Computed values

r²SCANh gives La24Ga7TiO48 in Cm, monoclinic (remark: the magnetic order is undecided) a magnetic moment of 0.01 μB per atom. DFT (r2SCAN) gives Li2Ni3Sb2 in R3m a magnetic moment of 0.00 μB per atom. DFT (r2SCAN) gives Ni3In2Se2 shandite a magnetic moment of 0.00 μB per atom. DFT (r2SCAN) gives Li3Y2Rh4 in P-3m1, trigonal a magnetic moment of 0.00 μB per atom. r²SCAN+rVV10 gives CuScSnS3 in Pnma, orthorhombic a magnetic moment of 0.00 μB per atom. r²SCAN+U gives Ba15CaCu8O24 in C2, monoclinic a magnetic moment of 0.00 μB per atom. DFT (r2SCAN) gives potassium niobium oxide in Amm2, orthorhombic a magnetic moment of 0.00 μB per atom. r²SCAN+rVV10 gives AgIn3As2Te2 in C2, monoclinic a magnetic moment of 0.00 μB per atom. r²SCAN+U predicts that Mn4Ta2O9 in P-3c1, trigonal has a magnetic moment of 0.00 μB per atom. r²SCAN+U gives CdZn8Fe3(PO4)8 in P-1, triclinic (remark: the magnetic order is undecided) a magnetic moment of 0.23 μB per atom. hybrid DFT (HSE06) gives Cs2Ti4O9 in C2/m a magnetic moment of 0.00 μB per atom. DFT (r2SCAN) gives Sc2OsZn in Fm-3m, cubic a magnetic moment of 0.00 μB per atom. DFT (r2SCAN) gives Bi16Ti15SiO56 in P-1, triclinic a magnetic moment of 0.00 μB per atom. DFT (r2SCAN) gives Tl2Ca3O6 in Pbam, orthorhombic a magnetic moment of 0.00 μB per atom. r²SCANh predicts that Ca7SnSi8Te8O48 in P312, trigonal has a magnetic moment of 0.00 μB per atom. DFT (r2SCAN) gives Sm2Pd5Cu5 in Cmmm, orthorhombic (remark: 4f moments left out) a magnetic moment of 0.00 μB per atom. DFT (r2SCAN) gives Ba3(BO3)(PO4) in P63mc, hexagonal a magnetic moment of 0.00 μB per atom. DFT (r2SCAN) predicts that LiMgSn in F-43m has a magnetic moment of 0.00 μB per atom. DFT (r2SCAN) predicts that MgAuIn in F-43m has a magnetic moment of 0.00 μB per atom. r²SCAN+rVV10 gives Zr2CoCuSn2 in P3m1, trigonal a magnetic moment of 0.00 μB per atom. DFT (r2SCAN) predicts that Mg4Ta2O9 in P3c1, trigonal has a magnetic moment of 0.00 μB per atom. r²SCAN+U gives LaY15Mo16O48 in Cm, monoclinic a magnetic moment of 0.00 μB per atom. HSE06+D3 predicts that palladium thiophosphate in P-3m1, trigonal has a magnetic moment of 0.00 μB per atom. DFT (r2SCAN) gives Cu16NiFe7Sn8Se32 in Cm, monoclinic (remark: the magnetic order is undecided) a magnetic moment of 0.03 μB per atom. DFT (r2SCAN) predicts that Ca3In2O6 in Pbam, orthorhombic has a magnetic moment of 0.00 μB per atom. r²SCAN+rVV10 predicts that NiGe3S8F48 in C2/m has a magnetic moment of 0.00 μB per atom. DFT (r2SCAN) predicts that hexagonal neodymia (remark: 4f moments left out) has a magnetic moment of 0.00 μB per atom. DFT (r2SCAN) predicts that MoPd3 in R-3m has a magnetic moment of 0.00 μB per atom. r²SCAN+rVV10 predicts that Al2GeI8 in C2/m, monoclinic has a magnetic moment of 0.00 μB per atom. DFT (r2SCAN) predicts that YScSe3 in Cmcm has a magnetic moment of 0.00 μB per atom. DFT (PBEsol) predicts that Y5UN6 in C2/m, monoclinic has a magnetic moment of 0.00 μB per atom. r²SCAN+rVV10 gives Rb2GeSe3 in C2/m a magnetic moment of 0.00 μB per atom.